optB88-vdW run on HfTi3O8 (C2/m), +2.25% shear strain between [100] and [010] finished: theoretical smallest direct gap = 1.871 eV
GW (G0W0 from PBE) run on cubic AlLaO3, ε_[110] = +2%, uniaxial finished: theoretical smallest direct gap = 4.710 eV [observed: unstrained AlLaO3 (perovskite, R-3c): band gap = 5.6 eV]
DFT (PBEsol) run on KH2PO3Te (Cm), -1.2% uniaxial strain along [010] finished: theoretical smallest direct gap = 3.006 eV
DFT (PBEsol) run on MgPbSn2O6 (R3, No. 146) finished: theoretical smallest direct gap = 2.220 eV
HSE06@PBE run on Cd3ZnSe4 (Pm, No. 6), external pressure of 4 GPa finished: theoretical smallest direct gap = 1.740 eV
GW (G0W0 from PBE) run on Mg2SSe (P-4m2), -1.6% uniaxial strain along [001] finished: theoretical smallest direct gap = 4.308 eV
HSE06@PBE run on Al2GaP2As (P3m1) finished: theoretical smallest direct gap = 2.302 eV
DFT (PBE) run on Ga3B3N5As (Cm, No. 8), ε_[100] = +0.8%, uniaxial finished: theoretical smallest direct gap = 0.367 eV
DFT-LDA run on spinel cadmium indate (Fd-3m, No. 227) finished: theoretical smallest direct gap = 1.066 eV
LDA (VWN) run on Al3PAs2 (P3m1), at 1 GPa finished: theoretical smallest direct gap = 2.092 eV
LDA (VWN) run on CaCo2O4 (Fd-3m, No. 227) finished: theoretical smallest direct gap = 0.889 eV
HSE06@PBE run on gallium(III) selenide (Ga2Se3) (P6122, No. 178), external pressure of 4.5 GPa finished: theoretical smallest direct gap = 2.145 eV [observed: Ga2Se3 (α, sphalerite, F-43m) at ambient pressure: smallest direct gap = 2.1 eV]
DFT (PBEsol) run on LaBiIn2O6 (P-3m1), -2.4% biaxial strain in the (0001) plane finished: theoretical smallest direct gap = 2.342 eV
r2SCAN meta-GGA run on Y3NbO7 (Cmmm, No. 65) finished: theoretical smallest direct gap = 3.250 eV
DFT (PBEsol) run on TiO2(B) (C2/m), -3% biaxial strain in the (001) plane finished: theoretical smallest direct gap = 3.173 eV [observed: unstrained TiO2 (anatase, I41/amd): smallest direct gap = 3.5 eV]
GW (G0W0 from PBE) run on Ge4SSe3 (Pm, No. 6) finished: theoretical smallest direct gap = 1.312 eV